According to DFT-HSE06, the aluminum–magnesium complex (Al(Ga)–Mg(Ga)) in β-gallium oxide (charge +1, spin 1, on the Ga site with 6 O at a mean 2.00 Å and the Ga site with 6 O at a mean 2.00 Å, about C1 symmetry, nucleus: Ga with 6 O at 1.93 to 2.11 Å, 2.11 Å from the atom with the most spin) (remark: the isotropic part lacks core polarization) has a Fermi contact term for ⁶⁹Ga of -19.4 MHz and a dipolar hyperfine coupling T(⁶⁹Ga) (A∥ = A_iso + 2T) of 0.21 MHz.
According to DFT-HSE06, In on Ga's site next to a vacancy of N in wurtzite GaN in P63mc (charge +2, spin 1/2, about Cs symmetry, nucleus: Ga with 3 N at 1.88 to 1.89 Å, 3.32 Å from the atom with the most spin, mean of 2 alike) (remark: rough, as it's sensitive to the k-mesh; the isotropic part lacks core polarization) has a Fermi contact term for ⁶⁹Ga of -16.0 MHz and a dipolar hyperfine coupling T(⁶⁹Ga) (A∥ = A_iso + 2T) of 19.5 MHz.
According to DD-PBE0 on HSE06 geometries, Zn on Ga's site next to a vacancy of P in zinc-blende GaP in F-43m (charge +1, spin 1/2, about C3v symmetry, nucleus: Ga with 4 P at 2.36 to 2.39 Å, 3.7 Å from the atom with the most spin, mean of 3 alike) (remark: this charge is never the stable one; the isotropic part lacks core polarization) has a Fermi contact term for ⁶⁹Ga of 22.3 MHz and a dipolar hyperfine coupling T(⁶⁹Ga) (A∥ = A_iso + 2T) of 2.03 MHz.